RPBE gives silicon (P6₃/mmc, No. 194) (hexagonal-diamond structure, in tension along [2-1-10], other stresses relaxed) (remark: the same calculation in r2SCAN missed its lab check) an ideal tensile strength (first maximum of the true stress) of 19.3 GPa.
ωB97X-D3(BJ) gives the gas-phase ligand exchange Cu(dmap)2 + SiH2I2 → Cu(dmap)I + SiH2IOCH(CH2N(CH3)2)(CH3) (dmap: 1-dimethylamino-2-propoxide) a r_Cu–I (new bond in product 1) of 2.44 Å, a Cu-I Mayer BO (bond formed, product 1) of 1.02, a Hirshfeld partial charge on the Cu atom of the first product of 0.52 e, a d(Si–O) of the new bond in the second product of 1.66 Å, a Mayer bond order (MBO) of the newly formed Si–O bond in the second product of 1.47 and a Hirshfeld atomic charge of Si in the second reaction product of 0.29 e.
PBEsol on HSE06 geometries predicts that the complex formed by zirconium on the hafnium site and carbon on the oxygen site in monoclinic hafnium oxide (charge +1, spin 1/2, on the O site with 3 Hf at a mean 2.08 Å, about C1 symmetry, nucleus: Hf with 7 O at 2.05 to 2.24 Å, 2.99 Å from the atom with the most spin) has a Voronoi spin population of the atom of 0.013 electrons.
LC-ωPBE-D3(BJ)/SMD//B3LYP-D4 gives the aqueous cleavage of the Ge-Si bond of GeH2-Si on an edge of a ten-atom cage cut from silicon and capped with H, as on a (100) face, with Si elsewhere (a cluster model of SiGe) by F⁻ (3 further explicit waters, etchant at 1 mol/L, direct path with no adduct) (remark: this method missed its lab check) a G_rel of the reactant complex (RC) at 25 °C, with the infinitely separated reactants set to zero of 31.9 kJ/mol, a Gibbs energy of the first transition state relative to the separated reactants (Ge-F forms, Ge-O forms and Ge-Si breaks, 25 °C) of 176.9 kJ/mol, a Gibbs energy with respect to the infinitely separated reactants of the intermediate with the bond cleaved and a new group attached to the centre at 25 °C of 174.6 kJ/mol, a ΔG(separated reactants → TS2) for Ge–F bond cleavage with transfer of hydrogen at 25 °C of 174.5 kJ/mol and a G_rel of the product complex (25 °C, reference: infinitely separated reactants) of 83.8 kJ/mol.
r²SCAN+rVV10 predicts that vacant O site near the boundary between non-crystalline HfO₂ and non-crystalline SiO₂ (model 2) (1.0 Å into the amorphous HfO2 from interface 1, total charge 0, reaction: the O vacancy + H2 → 2 H on its cations) (remark: one path at one site in one model; the H2 is bound to the site; not checked against measurements) has a reverse barrier of 1.31 eV.
ωB97X-D3(BJ) predicts that SiH₂IOH + H₂O → SiH₂(OH)₂ + HI (gas-phase protonolysis) has a change in entropy from reactants to products at 298 K and 1 bar of -14.7 J/(mol K) and a reaction zero-point energy change ΔE_ZPE of -6.4 kJ/mol.
PBEsol ΔSCF on r²SCAN+rVV10 geometries gives an N atom (in C12H33HfN4; bonded to 2 C and Hf; N-C 1.45 to 1.46 Å, N-Hf 2.07 Å; one of 2 alike) of reacted Hf(NEtMe)4 (turned into C12H33HfN4 (with H from the slab, on O)) on hydroxylated (111) surface of bixbyite-type In₂O₃ with a bridging OH coverage of 3.4 nm⁻² (coverage 0.56 per nm²) (remark: not checked against measurements; other products may be lower) a nitrogen 1s core-level shift (CLS) from the N site with 2 C and one Hf as nearest neighbours in an isolated Hf(NEtMe)4 molecule of -0.56 eV.
r²SCAN+rVV10 predicts that a substrate-free GeO₂ film (tetragonal rutile, P42/mnm) with (110) orientation and 4 layers of cations (2×1 cell, with 2 HCl taken up on each face per 36 Å² cell) (remark: not checked against measurements) has a vertical distance from cation layer 1 to cation layer 2, counted from the surface and averaged over the upper and lower faces of 3.121 Å and a vertical distance from cation layer 2 to cation layer 3, counted from the surface and averaged over the upper and lower faces of 3.108 Å.